compound & space group & system & theory & remark & result \\
\hline
V2Mn4GeSi & No. 123 & - & PBEsol+DMFT & - & largest lasting moment of a d shell in the paramagnet 0.386 μB; largest instantaneous moment of a d shell 1.905 μB \\
Rh3Cu5 & No. 65 & - & DFT (LDA) & doubtful: it includes the strain energy of another functional's geometry & energy of formation 0.15 eV/atom \\
copper(II) aluminate spinel & - & Be_{Cu}, on 1 of 4 sublattice sites & DFT (r2SCAN) & - & density of states within about 0.4 eV of the Fermi level 0.286 states/eV per atom; spin polarisation near the Fermi level -95.71 %; net spin moment of the cell 3 μB; largest spin moment on one atom 0.722 μB \\
TiPd4Au3 & No. 139 & Au_{Ti}×, supercell of 32 atoms & DFT (r2SCAN) & - & mean outward shift of the defect site's first shell of neighbours 0.059 Å; largest shift of a host atom 0.078 Å \\